Computed values

## Rb3BiSe3 [P213], (100) surface, ending in Se over Rb
r²SCAN+rVV10 results
filled surface states above valence top: 0.19 eV
tensile surface stress averaged over directions: 0.2 N/m

## β-cristobalite SiO2 [Fd-3m], (100) surface plane, a half layer of O termination above Si
r2SCAN meta-GGA results
filled surface states above valence top: 0.50 eV
empty surface states below conduction bottom: 0.92 eV
tensile surface stress averaged over directions: -0.2 N/m

## monoclinic LaSbO4 [P21/c], (001) surface plane, O termination above LaO
r2SCAN meta-GGA results
filled surface states above valence top: 0.32 eV
tensile surface stress averaged over directions: 2.0 N/m

## monoclinic MgB2S4O16 [C2/c], (20-1) surface plane, 2 O termination above O
r2SCAN meta-GGA results
filled surface states above valence top: 1.03 eV
tensile surface stress averaged over directions: 0.5 N/m

## EuCl2 [Pnma], (011) surface, ending in Cl over Cl and Eu
r²SCAN+rVV10 results
filled surface states above valence top: 0.17 eV
tensile surface stress averaged over directions: 0.4 N/m

## ScPS4 [P-1], (011) surface, ending in S over S and Sc
r²SCAN+rVV10 results
filled surface states above valence top: 0.23 eV
tensile surface stress averaged over directions: -0.2 N/m

## SrMnIrO6 [P312], (0001) surface, ending in half a plane of Sr over 3 O
r²SCAN+U results
filled surface states above valence top: 0.14 eV
tensile surface stress averaged over directions: -0.9 N/m

## gamma-Li3PS4, (100) surface plane, Li termination above S
r2SCAN meta-GGA results
filled surface states above valence top: 0.46 eV
tensile surface stress averaged over directions: 0.7 N/m